Simulation summary

| formula | space group | method | remark | enthalpy of mixing ΔH_mix from the Fm-3m end members GeS and GeTe [meV atom⁻¹] |
|---|---|---|---|---|
| Ge2TeS | P4/mmm | MACE-MPA-0 (machine-learned potential) | doubtful: the cell and its end members may not have kept one structure | 66.85 |